Calculated properties

[PET-OMat-S (machine-learned potential)] La2Ni2GeSi (P-6m2), neutral Ni vacancy (next to 3 Ge), 24-atom cell, from the pure elements: formation enthalpy = 0.94 eV
[SevenNet-l3i5 (machine-learned potential)] AgTi3S6 (P-31c, No. 163), neutral Ti interstitial, 40-atom cell, chemical potentials of the pure elements: formation enthalpy = -1.57 eV
[HSE06] ordered Sn0.2Ge0.6Si0.2 (Imm2, No. 44), neutral Si-on-Ge antisite defect (site 3 of 6), 30-atom cell, chemical potentials of the pure elements (remark: doubtful: it includes the strain energy of another functional's geometry): formation enthalpy = 0.12 eV
[GGA-PBEsol] B2NP (R3m, No. 160), neutral vacant B site (site 4 of 4), 32-atom cell, chemical potentials of the pure elements: formation enthalpy = 2.66 eV
[GGA-PBEsol] Al5In3N6P2 (P3m1, No. 156), neutral vacant Al site (site 1 of 5), 64-atom cell, chemical potentials of the pure elements: formation enthalpy = 5.05 eV
[r²SCAN+D3(BJ)] V3TiC2P2 (P3m1, No. 156), neutral vacant P site (next to 3 Ti and 3 V), 32-atom cell, chemical potentials of the pure elements: formation enthalpy = 2.78 eV
[HSE06] Pb2NiPtO6 (R3, No. 146), neutral vacant Pb site (site 1 of 2), 40-atom cell, chemical potentials of the pure elements (remark: not the ground state; doubtful: it includes the strain energy of another functional's geometry): formation enthalpy = 4.07 eV
[SOGGA] ordered In0.2Al0.8Sb (I-4m2, No. 119), neutral vacant Sb site (site 3 of 3), 30-atom cell, chemical potentials of the pure elements (remark: doubtful: it includes the strain energy of another functional's geometry): formation enthalpy = 3.40 eV
[PET-OMat-S (machine-learned potential)] Sn3TiS6Te2 (P3m1, No. 156), neutral vacant S site (site 5 of 6), 36-atom cell, chemical potentials of the pure elements (remark: doubtful: it includes the strain energy of another functional's geometry): formation enthalpy = 1.18 eV
[SCAN+rVV10] Ag3Al5 (P2/m), neutral Al vacancy (next to 4 Ag and 8 Al), 32-atom cell, Ag-rich (remark: doubtful: it includes the strain energy of another functional's geometry): formation enthalpy = 0.78 eV
[vdW-DF-cx] Cs2TeCl4Br2 (I4/mmm), neutral Cl vacancy, 36-atom cell, from the pure elements (remark: doubtful: it includes the strain energy of another functional's geometry): formation enthalpy = 2.54 eV
[r²SCAN] La2Mg5Ca (C2/m, No. 12), neutral La-on-Ca antisite defect, 32-atom cell, chemical potentials of the pure elements: formation enthalpy = -0.14 eV
[rMS-RPBEl] Pb2SSe (P4/nmm), neutral Se vacancy, 32-atom cell, from the pure elements (remark: doubtful: it includes the strain energy of another functional's geometry): formation enthalpy = 1.90 eV
[GGA-PBEsol] ScAl4N5 (Cm), neutral Sc-on-Al antisite (site 3 of 4), 50-atom cell, from the pure elements: formation enthalpy = -0.11 eV
[GGA-PBEsol] Li2TlGaSe4 (I-4), neutral Ga vacancy, 64-atom cell, from the pure elements: formation enthalpy = 3.76 eV
[r²SCAN+SOC] Zn2HgSeTe2 (P3m1, No. 156), neutral Hg-on-Zn antisite defect (site 4 of 4), 36-atom cell, chemical potentials of the pure elements: formation enthalpy = 0.80 eV